Calculated properties

* initially unmodified, bare monoclinic HfO2(-111) in which 1.5 O per square nanometre have each given way to 2 F, reaction O(surface) + F2(g) → 2 F(surface) + 1/2 O2(g), cell area 1.31 nm²: r²SCAN+rVV10 (remark: not checked against measurements) mean ΔE_rxn from zero up to this coverage -5.77 eV